Simulation summary

With transition-state theory on ωB97M-V//r²SCAN+rVV10 with a CCSD(T) cluster correction, we obtain for the etch step (*O)3Si(OH) + HF(g) + NH3(g) → (*O)3SiF + H2O(g) + NH3(g) (HF replacing OH, with NH3 as the proton's relay) on hydroxylated (101) surface of α-cristobalite SiO₂ with 4.9 single silanol groups nm⁻² (1.63 nm^2 surface supercell) (remark: r2SCAN+rVV10 missed its lab check on barriers; a higher saddle may lie on the way; other bonds change too; the products lie above the transition state; the saddle covers only a later part of the step) a log10 of the rate constant (s⁻¹) from the adsorbed state at 25 °C of -2.6, a log10 of the rate constant (s⁻¹) from the adsorbed state at 250 °C of 4.5 and a log10 of the rate constant (s⁻¹) from the adsorbed state at 600 °C of 8.4.